Calculated properties

Formula & Case & Functional & Remark & Result \\
\hline
amorphous InGaZnO4 with 6.9 OH groups/nm² & surface In atom (bonded to 4 O; 4.3 Å below the adsorbate-free surface's top heavy atom) beside the adsorbed product of the step O-H* + O-GaMe2* → (O)2GaMe* + CH4 (earlier: GaMe3 binds at O-H and loses Me as CH4), θ = 0.86 nm⁻² & HSE06 ΔSCF on r2SCAN+rVV10 geometries & its lab check passed, but had no case like this; one small patch, and a learned potential made the glass; the surface is metastable, as it has a lower form; its calibration, in a metal, may not carry over; the product may have lower forms & core-level In 3d5/2 binding energy (from the vacuum level of the adsorbate-free surface, calibrated to one measured line) 449.40 eV \\
dissociation of adsorbed TiBr into adsorbed Ti and adsorbed Br on the Si-terminated (111) surface of C54 TiSi2 & - & optB88-vdW//rev-vdW-DF2 & the same calculation in rev-vdW-DF2 missed its lab check; the top lies below the separated reactants or products & activation barrier from the adsorbed reactant 0.99 eV \\
otherwise clean Si(001)-2×1, with its top layer of Ge & reaction BH* → B* + H* (decomposition of an adsorbed fragment; the group's H moves to a surface Ge atom that is three or more bonds from its site) bridging neighbouring atoms of two dimers in one row (Ge and Ge), 2.36 nm² cell & HSE06-D3(BJ)//r2SCAN+rVV10 & r2SCAN+rVV10 missed its lab check on barriers; a lower path may exist; a spin crossing wasn't calculated; a state with two lone dangling bonds may have a lower, spin-polarized form; its electronic state is in doubt; the reference surface relaxed to a lower form; the surface rearranged as it relaxed & reverse barrier 1.41 eV \\
rutile SnO2 & N incorporated on the O sublattice (N_O), charge +1, spin 1, about Cs symmetry, nucleus: Sn with 5 O at 2.00 to 2.07 Å and 1 N at 2.16 Å, 2.16 Å from the atom with the most spin & DD-PBE0 on HSE06 geometries & this charge is never the stable one; the isotropic part lacks core polarization & isotropic ¹¹⁹Sn hyperfine coupling a 196 MHz; axial ¹¹⁹Sn hyperfine coupling b (A∥ = a + 2b) 1.72 MHz \\